Simulation summary

Y4ZnS3 (space group I4/mmm); r2SCAN; width of the photon-energy interval showing hyperbolic behaviour: 0.00 eV; CIELAB chroma: 7; lightness index L*: 69; a*: 4; b*: 6; plasma energy (minimum over polarisation directions): 2.42 eV
CrB-type ScSi (space group Cmcm); r2SCAN; width of the photon-energy interval showing hyperbolic behaviour: 0.42 eV; CIELAB chroma: 4; lightness index L*: 71; a*: 0.00; b*: -4; plasma energy (minimum over polarisation directions): 2.37 eV
CuMg2 (space group Fddd, No. 70); r2SCAN; width of the photon-energy interval showing hyperbolic behaviour: 0.00 eV; CIELAB chroma: 4; lightness index L*: 95; a*: -1; b*: 3; plasma energy (minimum over polarisation directions): 5.22 eV
bismuth monotelluride (space group R3m, No. 160); r²SCAN+rVV10; width of the photon-energy interval showing hyperbolic behaviour: 0.00 eV; CIELAB chroma: 1; lightness index L*: 86; a*: 0.00; b*: -1; plasma energy (minimum over polarisation directions): 1.44 eV
TaBa2O4 (space group Pnma, No. 62); r2SCAN; width of the photon-energy interval showing hyperbolic behaviour: 0.00 eV; CIELAB chroma: 2; lightness index L*: 41; a*: 2; b*: 1; total solar absorptance of a smooth, flat surface: 85 %
IrYCa4 (space group I4/m, No. 87); r2SCAN; width of the photon-energy interval showing hyperbolic behaviour: 0.00 eV; CIELAB chroma: 14; lightness index L*: 79; a*: 5; b*: 13; plasma energy (minimum over polarisation directions): 2.55 eV
Ga3Hg2 (space group I-43d, No. 220); r2SCAN; width of the photon-energy interval showing hyperbolic behaviour: 0.00 eV; CIELAB chroma: 1; lightness index L*: 93; a*: 1; b*: 1; plasma energy (minimum over polarisation directions): 4.26 eV
Bi2Te3-type indium(III) telluride (space group R-3m, No. 166); r2SCAN; width of the photon-energy interval showing hyperbolic behaviour: 0.00 eV; CIELAB chroma: 6; lightness index L*: 76; a*: -1; b*: -6; plasma energy (minimum over polarisation directions): 2.47 eV
AlZn2CuPd2 (space group P4/mmm, No. 123); r2SCAN; width of the photon-energy interval showing hyperbolic behaviour: 0.00 eV; CIELAB chroma: 29; lightness index L*: 89; a*: 0.00; b*: 29; plasma energy (minimum over polarisation directions): 7.22 eV
Sc3Si5 (space group Fdd2, No. 43); r2SCAN; width of the photon-energy interval showing hyperbolic behaviour: 0.00 eV; CIELAB chroma: 1; lightness index L*: 78; a*: -1; b*: 1; plasma energy (minimum over polarisation directions): 2.71 eV
Ni4Co25 (space group I-43m, No. 217); r2SCAN; width of the photon-energy interval showing hyperbolic behaviour: 0.00 eV; CIELAB chroma: 3; lightness index L*: 80; a*: 2; b*: -2; plasma energy (minimum over polarisation directions): 5.06 eV
Mg2HfZr3N6 (space group P3m1); r2SCAN; width of the photon-energy interval showing hyperbolic behaviour: 0.17 eV; CIELAB chroma: 15; lightness index L*: 48; a*: -2; b*: -15; plasma energy (minimum over polarisation directions): 2.20 eV
Bi3Ho8O8Te (space group P-3m1, No. 164); r2SCAN; width of the photon-energy interval showing hyperbolic behaviour: 0.76 eV; CIELAB chroma: 23; lightness index L*: 57; a*: 17; b*: 16; plasma energy (minimum over polarisation directions): 0.04 eV
In3Hg2 (space group I4/mmm, No. 139); r2SCAN; width of the photon-energy interval showing hyperbolic behaviour: 0.00 eV; CIELAB chroma: 1; lightness index L*: 93; a*: 0.00; b*: 0.0; plasma energy (minimum over polarisation directions): 8.68 eV
Hf27N26 (space group Fm-3m, No. 225); r2SCAN; width of the photon-energy interval showing hyperbolic behaviour: 0.00 eV; CIELAB chroma: 9; lightness index L*: 92; a*: -2; b*: 9; plasma energy (minimum over polarisation directions): 4.20 eV
Pb4Sb2Te (space group R-3m, No. 166); r2SCAN; width of the photon-energy interval showing hyperbolic behaviour: 0.00 eV; CIELAB chroma: 1; lightness index L*: 91; a*: -1; b*: -1; total solar absorptance of a smooth, flat surface: 28 %
Tl3Hg2 (space group I-43d, No. 220); r2SCAN; width of the photon-energy interval showing hyperbolic behaviour: 0.00 eV; CIELAB chroma: 6; lightness index L*: 86; a*: 3; b*: 5; plasma energy (minimum over polarisation directions): 2.98 eV
Zr8C3N4 (space group C2/m, No. 12); r2SCAN; width of the photon-energy interval showing hyperbolic behaviour: 0.00 eV; CIELAB chroma: 14; lightness index L*: 76; a*: 0.00; b*: 14; plasma energy (minimum over polarisation directions): 3.43 eV
PdCaNa4 (space group Cmcm, No. 63); r2SCAN; width of the photon-energy interval showing hyperbolic behaviour: 0.00 eV; CIELAB chroma: 11; lightness index L*: 90; a*: -1; b*: 11; plasma energy (minimum over polarisation directions): 3.88 eV
Ir3LaB2 (space group P6/mmm, No. 191); r2SCAN; width of the photon-energy interval showing hyperbolic behaviour: 0.00 eV; CIELAB chroma: 10; lightness index L*: 78; a*: -1; b*: 10; plasma energy (minimum over polarisation directions): 3.47 eV
YGe2 (space group Cmcm, No. 63); r2SCAN; width of the photon-energy interval showing hyperbolic behaviour: 0.00 eV; CIELAB chroma: 5; lightness index L*: 75; a*: 4; b*: 3; plasma energy (minimum over polarisation directions): 2.83 eV
Ge4Mo3N9 (space group R3m, No. 160); r2SCAN; width of the photon-energy interval showing hyperbolic behaviour: 0.16 eV; CIELAB chroma: 3; lightness index L*: 61; a*: -3; b*: -1; plasma energy (minimum over polarisation directions): 0.00 eV
SnY3Se2 (space group P-3m1, No. 164); r2SCAN; width of the photon-energy interval showing hyperbolic behaviour: 0.00 eV; CIELAB chroma: 4; lightness index L*: 66; a*: 4; b*: 0.0; plasma energy (minimum over polarisation directions): 2.70 eV
Li2MgGa (space group R-3m); r2SCAN; width of the photon-energy interval showing hyperbolic behaviour: 0.00 eV; CIELAB chroma: 11; lightness index L*: 76; a*: 0.00; b*: -11; plasma energy (minimum over polarisation directions): 5.61 eV